DFT results

At the HSE06-D3(BJ)//r²SCAN+rVV10 level, the etch step (*O)3SiF + CHF3(g) → (*O)2SiF2 + *OCHF2 (CHF3 breaking the Si-O back bond) on α-cristobalite SiO2(101) with 4.9 single silanols per nm² (1.63 nm² cell) (remark: r2SCAN+rVV10 missed its lab check on barriers) shows an activation barrier (from the adsorbed state) of 3.10 eV, a transition-state energy (relative to the separated reactants) of 2.79 eV, a reverse barrier of 2.30 eV and an overall barrier (largest rise from any state to a later one) of 3.10 eV.